Computed values

According to N12, ordered Sn0.5Si0.5O2 (I-4) (-1.2% uniaxial strain along [100]) has a calculated smallest direct gap of 3.764 eV.